Lu3N2 (R-3m) by r2SCAN, from the optical spectrum → plasma energy of the free electrons 2.92 eV
CsBiTe4 (P4/nbm) by r2SCAN+rVV10 → density 6.15 g/cm³, energy above competing phases 61 meV/atom, cohesive energy 2.68 eV/atom
Sb4O5 (P3m1) by an independent-particle absorption spectrum (r2SCAN, shifted to HSE06's gap) → birefringence at 589 nm 0.003, refractive index at 589 nm 2.29, theoretical height of the onset of absorption above the band gap 0.20 eV
AgGaGeS4 (silver gallium germanium sulfide) (I-4) by r²SCAN → net magnetic moment 0.0 μB/atom